Calculated properties

When Ba<sub>5</sub>P<sub>3</sub> [P6<sub>3</sub>/mcm] is calculated with r2SCAN meta-GGA, the volume is 35.8 Å³/atom.

When AuPd<sub>3</sub>Cr [C2/c] is calculated with DFT (PBEsol) (remark: not the ground state), the volume is 14.8 Å³/atom.

We ran PBEsol+D3 on the rocksalt neodymium monophosphide(001) surface (5.8 Å thin film) (remark: doubtful: the run may have ended in a false, metastable or unconverged electronic or spin state) and found that its work function is 3.96 eV.

When a neutral S vacancy (site 2 of 2) in La5AgS8 [I-4] (28-atom cell, from the pure elements) is calculated with HSE06 hybrid DFT, the formation energy is 3.44 eV.

When the MoWGeSi<sub>3</sub>(010) surface [Cmcm] (11.9 Å thin film) is calculated with GAM, the work function is 4.28 eV.

We ran PET-OMat-S+D3(BJ) (machine-learned potential) on In<sub>2</sub>Zn<sub>3</sub>Se<sub>6</sub> [R3] and found that its bulk modulus is 42 GPa.

We ran PET-MAD-S 1.6 (machine-learned potential) on CsRbK4Br6 [C2/m] and found that its transverse speed of sound in a polycrystal is 1.620 km/s and its elastic Debye temperature is 158.1 K.

We ran DFT (PBEsol) on the double perovskite PtLa<sub>2</sub>MgO<sub>6</sub>(010) surface (8.5 Å thin film) and found that its electron affinity is 4.76 eV.

We ran rVV10 on ordered AtBr<sub>2.5</sub>Cl<sub>0.5</sub> [Cm] and found that its mean distance from Cl to its nearest neighbour is 2.591 Å and its mean distance from Br to its nearest neighbour is 2.795 Å.

We ran HSE06 hybrid DFT on Sn<sub>2</sub>GaPtBa [I4mm] and found that its density of states within about 0.4 eV of the Fermi level is 0.307 states/eV per atom, its shear modulus (Hill average) is 33.31 GPa, its Young's modulus (Hill average) is 85.67 GPa, its elastic constant C11 is 108.5 GPa, its elastic constant C12 is 34.57 GPa and its elastic constant C13 is 51.46 GPa.

When a sheet of HfPt2S2Se4 [C2/m] (1 layer) is calculated with rev-vdW-DF2, the computed smallest direct gap is 1.106 eV.

When a cadmium substitutional on magnesium (CdMg) (next to 7 Ag, 4 Mg and 3 Pd) in Ag<sub>3</sub>Pd<sub>2</sub>Mg<sub>4</sub> [P-3m1] (1/16 substitution) is calculated with HSE06 hybrid DFT, the density of states within about 0.4 eV of the Fermi level is 0.300 states/eV per atom.